First-principles data

Task: estimate the ωB97M-V/SMD//B3LYP-D4 with 12 explicit outer waters result for the acid dissociation [Pd(C2HO4)(H2O)3]⁺(aq) ⇌ [Pd(C2O4)(H2O)2](aq) + H2O + H⁺(aq) (ligand, in any protonation state: oxalate) (remark: this method missed its lab check; the method's mean absolute error on like measurements is 1.6 log units).
Answer: pKa at 25 °C -2.2 and standard Gibbs energy of reaction at 25 °C -12.6 kJ/mol